At the the mean of r2SCAN and BEEF-vdW level, oxygen on a monolayer of Cu on Rh on Cu(111) at +1% strain shows an adsorption energy ΔE_O at θ = 1/4 ML of -1.84 eV, a differential adsorption energy of oxygen on going from 1/4 to 1/2 monolayer of -0.28 eV and a ΔE for exchanging the top two layers in the presence of oxygen of -0.087 eV/atom. At the the mean of r2SCAN and BEEF-vdW level, atomic oxygen on the Rh monolayer supported on Ir(111) shows an adsorption energy ΔE_O at θ = 1/4 ML of -1.97 eV, a differential adsorption energy of oxygen on going from 1/4 to 1/2 monolayer of -1.59 eV, a differential O adsorption energy from 1/2 to 1 ML of -0.81 eV, an adsorbate-induced work function change at 1/4 ML of 0.56 eV, a perpendicular stretch frequency ν⊥ of O adatoms at 1/4 ML of 462 cm⁻¹ and a ΔE for exchanging the top two layers in the presence of oxygen of 0.17 eV/atom. At the HSE06 (VASP, on relaxed structures, arrangements: 3) level, As migration along Si³⁺–O–Si⁴⁺ in a-SiO2 with an O vacancy under -0.1% strain (across bridge 1, Si–O–Si angle 115°) shows a formation energy with respect to the atom in crystalline silicon of 2.48 eV. At the r2SCAN (our DFT code, on VASP's structure) level, sample 14 of the contact of amorphous Ti0.50Si0.50 on silicon with Si replaced by B at plane 3, site 4 (4 Si neighbours) shows a segregation energy E_seg from the bulk of -0.51 eV and a ΦBn shift of 0.295 eV. At the r2SCAN (VASP, on a learned potential's structure, cutoff ev: 450, mesh ang: 32, semicore: True) level, the second configuration of the Mo Σ7(123) GB with C segregated to both interstitial site 1 and the tight substitutional site shows a segregation energy normalized by the number of defects of -1.83 eV. At the r2SCAN (VASP, on a learned potential's structure, cutoff ev: 450, mesh ang: 32, semicore: True) level, a Σ19(116) tungsten grain boundary containing an interstitial boron impurity at site 2 shows a segregation energy normalized by the number of defects of -3.91 eV and a grain boundary excess energy of 0.74 J/m^2. According to HSE, the Si³⁺–O–Si⁴⁺ pathway for Si migration in model A of the Si(110)–SiO2 interface (across 1, θ(Si–O–Si) = 125°, strain ε = -0.1%) has a formation energy with respect to the atom in crystalline silicon of 3.39 eV, a site energy difference (final site minus initial site) of 0.08 eV and an activation energy for migration of 0.11 eV. At the the mean of r2SCAN and BEEF-vdW level, an O-covered Sc monolayer on Sc/Zr(0001) under a strain of -1.6% shows an adsorption energy ΔE_O at θ = 1/4 ML of -6.30 eV and a ΔE for exchanging the top two layers in the presence of oxygen of 0.00 eV/atom. According to r2SCAN (our DFT code, on a learned potential's structure, mesh ang: 32), a Σ11(332) grain boundary in Mo with S in hole 2 has a segregation energy normalized by the number of defects of -2.47 eV. According to r²SCAN, a (11-24) grain boundary in Ru with N in hole 2 has a segregation energy normalized by the number of defects of -1.44 eV and a GB excess volume of 0.496 Å. According to BEEF-vdW (VASP, free layers: 4, k points: 12, layers: 6, spin orbit: False), chemisorbed oxygen on W/Tc(0001) capped with one monolayer of Tc (+7.5% strain) has an adsorption energy ΔE_O at θ = 1/4 ML of -3.72 eV and a perpendicular stretch frequency ν⊥ of O adatoms at 1/4 ML of 435 cm⁻¹. At the r2SCAN (VASP, on a learned potential's structure, cutoff ev: 450, mesh ang: 32, semicore: True) level, the second structural variant of the Σ9(114) boundary in tungsten with one chlorine atom occupying interstice 2 and another replacing the host atom at the loosely packed site shows a segregation energy normalized by the number of defects of -2.65 eV. At the r2SCAN (our DFT code, unrelaxed, k points: 3) level, P for Si in the film (site 19, with 7 Ti and 2 Si as neighbours) at a contact of amorphous Ti0.50Si0.50 on Si, wide sample 5 shows a segregation energy E_seg from the bulk of -0.75 eV and a ΦBn shift of 0.003 eV. According to PET-MAD (a learned potential, grain ang: 11), a Σ13(134) boundary in molybdenum with oxygen occupying interstice 3, the host atom at the loose site replaced by carbon and the one at the tight site removed has a segregation energy normalized by the number of defects of -1.38 eV, a grain boundary excess energy of 0.77 J/m^2 and a GB excess volume of 1.15 Å. At the r2SCAN (our DFT code, on VASP's structure) level, substitutional Ga at Ge site 15, coordinated by 5 Ti, 2 Ge and 2 Si, on the film side of the a-Ti0.50(Si,Ge)0.50/Si0.5Ge0.5 interface (wide sample 4) shows a segregation energy E_seg from the bulk of -0.55 eV and a ΦBn shift of 0.001 eV. According to r2SCAN (VASP, free layers: 2, k points: 12, layers: 4), O2 on Re(0001), with oxygen at 1/4 ML (remark: may be unconverged) has a WF before O2 adsorption of 5.10 eV. At the the mean of r2SCAN and BEEF-vdW level, O/Co(1 ML)/Rh(111) (ε = -4%) shows an adsorption energy ΔE_O at θ = 1/4 ML of -2.80 eV, a differential adsorption energy of oxygen on going from 1/4 to 1/2 monolayer of -1.53 eV, a differential O adsorption energy from 1/2 to 1 ML of -1.64 eV and a ΔE for exchanging the top two layers in the presence of oxygen of 0.35 eV/atom. According to r²SCAN, the carbon dopant replacing silicon at film site 10, next to 6 Ti and 1 Si atoms, in sample 17 of an amorphous Ti0.50Si0.50 contact to silicon has a dopant-induced volume change ΔV of -10.0 Å^3, a post-dopant-removal residual energy of 0.0012 eV and an absolute value of the volume change that persists after the dopant is removed of 0.23 Å^3. At the r²SCAN level, substitutional Sb on Si site 1 (1 Ge and 3 Si neighbors) in layer 4 of the a-Ni0.50(Si,Ge)0.50/Si0.5Ge0.5 interface (sample 4) shows a dopant-induced volume change ΔV of 9.49 Å^3, a post-dopant-removal residual energy of 0.00089 eV and an absolute value of the volume change that persists after the dopant is removed of 0.085 Å^3. At the r2SCAN (our DFT code, on a learned potential's structure, mesh ang: 28, transmission mesh ang: 130) level, a (10-13) grain boundary in Ru with C in hole 1 and C in hole 2 shows a specific grain boundary resistance of 0.733 fΩ m². According to r2SCAN (our DFT code, four layers), O adsorbed on the Th/Ce/Th(111) sandwich structure has an adsorption energy ΔE_O at θ = 1/4 ML of -5.51 eV and a perpendicular stretch frequency ν⊥ of O adatoms at 1/4 ML of 354 cm⁻¹. According to BEEF-vdW (VASP, free layers: 2, k points: 12, layers: 6), O_ads on Ir/Re(0001) capped with one monolayer of Tc (strain = +6%) has an adsorption energy ΔE_O at θ = 1/4 ML of -3.83 eV and an adsorbate-induced work function change at 1/4 ML of 0.21 eV. At the a tunnelling model on HSE06 + SOC level, a substitutional sulfur impurity at the amorphous-Ti0.62Si0.38-on-Si contact (sample 2, atomic plane 1, Si site 1, first shell of 2 Ti and 5 Si) shows a log10 of the specific contact resistance in Ω cm² of -8.99. According to PET-MAD (a learned potential), oxygen adsorbed on a single atomic layer of palladium on ruthenium (0001) after a dose of 3 langmuir of O2 at 350 kelvin has an Ead of the most recently adsorbed O atoms of -1.04 eV and a mean ΔE_ads per adsorbed O atom of -1.40 eV. At the r2SCAN (our DFT code, on a learned potential's structure, cutoff ev: 700, mesh ang: 32) level, a Σ11(332) grain boundary in Cu with C in hole 1 and O for its roomy atom shows a segregation energy normalized by the number of defects of -0.95 eV. According to r2SCAN (VASP, free layers: 2, k points: 12, layers: 6), atomic oxygen on the Pd–Pd–Pt(111) surface has an adsorption energy ΔE_O at θ = 1/4 ML of -1.56 eV. At the r²SCAN level, phosphorus incorporated interstitially in an amorphous Zr0.50Si0.50 film contacting Si (site 2 of sample 2, with 3 zirconium and 3 silicon neighbors) shows a dopant-induced volume change ΔV of 4.47 Å^3, a post-dopant-removal residual energy of -0.00084 eV and an absolute value of the volume change that persists after the dopant is removed of 0.26 Å^3. According to BEEF-vdW (VASP), oxygen on Ru(0001) at +2% strain, after 3 L of O2 at 400 K has an Ead of the most recently adsorbed O atoms of -2.17 eV and a mean ΔE_ads per adsorbed O atom of -2.57 eV. According to r2SCAN (VASP, relaxed, arrangements: 3), O hopping along Si²⁺-O-Si⁴⁺ at a Si(001)/SiO2 interface, model B (across 16: Si-O-Si 145°) has a site energy difference (final site minus initial site) of 0.000 eV. According to CCSD(T) at the basis limit, the σ-bond insertion of Ga(OH) into H3Si–Cl has an E_bind of the complex of 13.00 kJ/mol, an insertion barrier height of 103.52 kJ/mol and a product energy relative to separated reactants of -46.86 kJ/mol. At the r2SCAN (VASP, on a learned potential's structure) level, the Si⁰–Si²⁺–O migration pathway for sulfur at the interface of (001)-oriented silicon with SiO2 (model B, entry 45: Si–Si = 2.33 Å, Si–O–Si = 149°) shows an activation energy for migration of 2.92 eV. At the r2SCAN (VASP) level, the oxygen adlayer formed by exposing Rh(111) to 255 langmuirs of O2 at 200 K shows an Ead of the most recently adsorbed O atoms of -1.55 eV and a mean ΔE_ads per adsorbed O atom of -1.89 eV.